First-principles data

| formula | case | functional | remark | result |
|---|---|---|---|---|
| amorphous InGaZnO_x (In/Ga/Zn molar ratio 1/4/1) | Ga atom (with a share of the trapped electrons; neighbours O at 1.93, 1.93 and 1.94 Å; nearest metal Zn at 2.47 Å; 1.46 Å from the defect) at an O vacancy (charge 0; the missing O was bonded to 2 Ga and 1 Zn; nearest metals Zn at 1.3 Å, Ga at 1.5 Å, Ga at 2.9 Å, Ga at 3.2 Å and Ga at 3.3 Å) | LAK ΔSCF on r2SCAN geometries | not checked against measurements; a learned potential made the glass | core-level Ga 2p binding-energy shift (relative to its element's mean in the defect-free film) -0.15 eV |
| amorphous In-Ga oxide (In:Ga = 1:5) | Ga atom (neighbours O at 1.87, 1.89, 1.96, 1.97 and 2.03 Å; nearest metal Ga at 2.97 Å; 3.92 Å from the defect) at an O vacancy (charge +2; the missing O was bonded to 3 Ga; nearest metals Ga at 2.1 Å, Ga at 2.4 Å, Ga at 3.0 Å, Ga at 3.1 Å and Ga at 3.6 Å) | r2SCAN ΔSCF | not checked against measurements; a learned potential made the glass; includes a lasting rearrangement of the glass; without the cell's charged background, about 0.2 eV higher per unit of positive charge | core-level Ga 2p binding-energy shift (relative to its element's mean in the defect-free film) -0.37 eV |
| bilayer of a-HfO$_2$ on top of a-In$_3$GaZn$_2$O$_8$ | Ga atom (bonded to 4 O at 1.85 to 1.87 Å; 3.8 Å from the defect's centre; 3.6 Å into the amorphous In3GaZn2O8 from the interface) at an O vacancy with added 2 H (charge +2; 1.3 Å into the amorphous In3GaZn2O8 from the interface) in a stack | r2SCAN ΔSCF on HSE06 geometries | atoms' shifts narrowly missed their lab check; one small model of the interface | core-level Ga 2p binding-energy shift (relative to the same atom without the defect) 0.65 eV |
| a-InGaZnO$_4$ (cooling rate 3 K/ps) | Ga atom (neighbours O at 1.82, 1.95 and 1.98 Å; H at 1.56 Å; nearest metal Zn at 3.08 Å; 1.56 Å from the defect) at an O vacancy holding one H (charge -1; as H on metal; the missing O was bonded to 3 Ga; nearest metals Ga at 1.7 Å, Ga at 2.0 Å, Ga at 2.2 Å, Ga at 3.0 Å and Zn at 3.3 Å) | LAK ΔSCF on r2SCAN geometries | not checked against measurements; a learned potential made the glass; metals trap two of the electrons, and in HSE06 such forms are almost never as stable as charge +1; without the cell's charged background, about 0.2 eV higher per unit of positive charge | core-level Ga 2p binding-energy shift (relative to its element's mean in the defect-free film) -0.36 eV |
| amorphous In-Ga oxide (In:Ga = 2:1) | Ga atom (with a share of the trapped electrons; neighbours O at 1.85, 1.87 and 1.92 Å; nearest metal In at 2.68 Å; 1.71 Å from the defect) at an O vacancy (charge 0; the missing O was bonded to 2 In and 2 Ga; nearest metals In at 1.7 Å, Ga at 1.7 Å, In at 2.1 Å, Ga at 2.9 Å and Ga at 3.6 Å) | LAK ΔSCF on r2SCAN geometries | not checked against measurements; a learned potential made the glass; includes a lasting rearrangement of the glass | core-level Ga 2p binding-energy shift (relative to its element's mean in the defect-free film) -0.38 eV |
| amorphous In-Ga-Zn oxide (In:Ga:Zn = 4:2:3) | Ga atom (neighbours O at 1.82, 1.91 and 1.95 Å; H at 1.57 Å; nearest metal Zn at 2.97 Å; 1.57 Å from the defect) at an O vacancy with one H 2.7 Å away (charge -1; as H on metal; the missing O was bonded to 1 In, 1 Ga and 1 Zn; the metals nearest to the vacant site are Zn at 1.8 Å, In at 1.8 Å, In at 2.8 Å, In at 2.9 Å and Ga at 3.1 Å) | r2SCAN ΔSCF | not checked against measurements; a learned potential made the glass; metals trap two of the electrons, and in HSE06 such forms are almost never as stable as charge +1; without the cell's charged background, about 0.2 eV higher per unit of positive charge | core-level Ga 2p binding-energy shift (relative to its element's mean in the defect-free film) 0.07 eV |
| a-GaZnO (Ga:Zn = 5:1) | Ga atom (neighbours O at 1.91, 1.95, 1.97, 1.97, 1.99 and 2.32 Å; nearest metal Ga at 2.80 Å; 2.36 Å from the defect) at interstitial H (charge +1; as a hydroxyl; nearest metals Ga at 2.3 Å, Ga at 2.4 Å, Ga at 2.7 Å, Ga at 2.9 Å and Ga at 3.1 Å) | LAK ΔSCF on r2SCAN geometries | not checked against measurements; a learned potential made the glass; without the cell's charged background, about 0.2 eV higher per unit of positive charge | core-level Ga 2p binding-energy shift (relative to its element's mean in the defect-free film) 0.12 eV |
| amorphous Ga-Zn oxide (Ga:Zn = 1:2) | Ga atom (neighbours O at 1.87, 1.89 and 1.91 Å; H at 1.52 Å; nearest metal Zn at 2.87 Å; 1.52 Å from the defect) at interstitial H (charge -1; as H on metal; nearest metals Ga at 1.5 Å, Ga at 2.6 Å, Zn at 2.9 Å, Zn at 3.0 Å and Ga at 3.1 Å) | HSE06 ΔSCF on r2SCAN geometries | not checked against measurements; a learned potential made the glass; usually not the lowest form at this charge; includes a lasting rearrangement of the glass; without the cell's charged background, about 0.2 eV higher per unit of positive charge | core-level Ga 2p binding-energy shift (relative to its element's mean in the defect-free film) -0.18 eV |
| amorphous InGaZnO_x (In/Ga/Zn molar ratio 2/1/2) | Ga atom (neighbours O at 1.85, 1.85 and 1.86 Å; H at 1.61 Å; nearest metal In at 3.03 Å; 1.61 Å from the defect) at an O vacancy holding one H (charge +1; as H on metal; the missing O was bonded to 2 Ga and 1 Zn; nearest metals Ga at 1.7 Å, Zn at 2.1 Å, Ga at 2.8 Å, Zn at 2.9 Å and In at 3.4 Å) | r2SCAN ΔSCF | not checked against measurements; a learned potential made the glass; includes a lasting rearrangement of the glass; without the cell's charged background, about 0.2 eV higher per unit of positive charge | core-level Ga 2p binding-energy shift (relative to its element's mean in the defect-free film) 0.49 eV |
| amorphous InGaZnO_x (In/Ga/Zn molar ratio 3/2/1) | Ga atom (neighbours O at 1.86, 1.87 and 1.88 Å; H at 1.57 Å; nearest metal Zn at 3.15 Å; 1.57 Å from the defect) at an O vacancy with one H 3.5 Å away (charge -1; as H on metal; the missing O was bonded to 1 Ga and 3 Zn; the metals nearest to the vacant site are Zn at 1.5 Å, Ga at 1.7 Å, Zn at 2.0 Å, In at 3.3 Å and Ga at 3.5 Å) | LAK ΔSCF on r2SCAN geometries | not checked against measurements; a learned potential made the glass; metals trap two of the electrons, and in HSE06 such forms are almost never as stable as charge +1; without the cell's charged background, about 0.2 eV higher per unit of positive charge | core-level Ga 2p binding-energy shift (relative to its element's mean in the defect-free film) -0.25 eV |
| amorphous InGaZnO_x (In/Ga/Zn molar ratio 2/1/1) | Ga atom (with a share of the trapped electrons; neighbours O at 1.86, 1.88 and 2.03 Å; nearest metal Ga at 2.48 Å; 1.64 Å from the defect) at an O vacancy holding one H (charge -1; as H on metal; the missing O was bonded to 1 In, 2 Ga and 1 Zn; nearest metals Ga at 1.6 Å, Ga at 1.6 Å, Zn at 2.1 Å, In at 2.1 Å and In at 3.7 Å) | HSE06 ΔSCF on r2SCAN geometries | not checked against measurements; a learned potential made the glass; it may ionize in a larger cell; metals trap two of the electrons, and in HSE06 such forms are almost never as stable as charge +1; without the cell's charged background, about 0.2 eV higher per unit of positive charge | core-level Ga 2p binding-energy shift (relative to its element's mean in the defect-free film) -0.36 eV |
| amorphous Al$_2$O$_3$ on ($\bar{2}$01) β-Ga$_2$O$_3$ | Ga atom (bonded to 4 O at 1.81 to 1.95 Å; 2.4 Å from the defect's centre; 4.0 Å into the β-Ga2O3 from the interface) at interstitial H (charge +1; 4.0 Å into the β-Ga2O3 from the interface) in a stack | PBEsol ΔSCF on HSE06 geometries | atoms' shifts narrowly missed their lab check; one small model of the interface; the glass has partly ordered | core-level Ga 2p binding-energy shift (relative to the mean line inside the β-Ga2O3 without the defect) 0.62 eV; initial-state part of the Ga 2p shift (relative to the mean line inside the β-Ga2O3 without the defect) 0.74 eV; final-state (screening) part of the Ga 2p shift (relative to the mean line inside the β-Ga2O3 without the defect) -0.12 eV |
| amorphous Al2O3 on amorphous InGaZnO4 | Ga atom (bonded to 5 O at 1.86 to 2.00 Å; 2.7 Å from the defect's centre; 0.8 Å into the amorphous InGaZnO4 from the interface) at an O vacancy with added S (charge +6; 2.3 Å into the amorphous InGaZnO4 from the interface) in a stack | HSE06 ΔSCF | atoms' shifts narrowly missed their lab check; one small model of the interface; includes a wider rearrangement of the stack; an unsure alignment; atoms move off their sites; the passivant doesn't stay bonded at the defect | core-level Ga 2p binding-energy shift (relative to the same atom without the defect) 1.34 eV |
| HfO2 on GaN(0001) | Ga atom (bonded to 4 N at 1.93 to 2.01 Å; 2.0 Å from the defect's centre; 1.5 Å into the GaN from the interface at the N face (000-1) of GaN) at an N dangling bond (backed by three Ga) (charge +1; 0.9 Å into the GaN from the interface at the N face (000-1) of GaN) in a stack | PBEsol ΔSCF on HSE06 geometries | atoms' shifts narrowly missed their lab check; one small model of the interface; the defect has rebonded away from its first site | core-level Ga 2p binding-energy shift (relative to the same atom without the defect) 0.17 eV; initial-state part of the Ga 2p shift (relative to the same atom without the defect) 0.21 eV; final-state (screening) part of the Ga 2p shift (relative to the same atom without the defect) -0.04 eV |
| a-InGaO (In:Ga = 1:2) | Ga atom (neighbours O at 1.87, 1.90, 1.98, 2.00 and 2.09 Å; nearest metal In at 3.08 Å; 2.7 Å from the defect) at interstitial H (charge +1; as a hydroxyl; nearest metals Ga at 2.3 Å, In at 2.4 Å, In at 2.6 Å, Ga at 2.7 Å and In at 2.9 Å) | LAK ΔSCF on r2SCAN geometries | not checked against measurements; a learned potential made the glass; without the cell's charged background, about 0.2 eV higher per unit of positive charge | core-level Ga 2p binding-energy shift (relative to its element's mean in the defect-free film) 0.01 eV |
| SiO$_2$ on (1$\bar{1}$00)-oriented GaN | Ga atom (bonded to 3 N at 1.99 to 2.02 Å; 0.0 Å from the defect's centre; 0.6 Å into the GaN from the interface) at a Ga dangling bond (backed by three N) (charge 0; spin moment 1 μB; 0.6 Å into the GaN from the interface) in a stack | PBEsol ΔSCF on HSE06 geometries | atoms' shifts narrowly missed their lab check; one small model of the interface; the mean of any spin-split line | core-level Ga 2p binding-energy shift (relative to the same atom without the defect) 0.12 eV |